Calculated properties

r2SCAN+U gives RbCo2F6 (space group C2/m) an electron effective mass m* of 10.00 m_e.

r2SCAN+rVV10 predicts that the barium strontium aluminum phosphide BaSr₂Al₂P₄ (space group C2/m) has an electron effective mass m* of 0.39 m_e.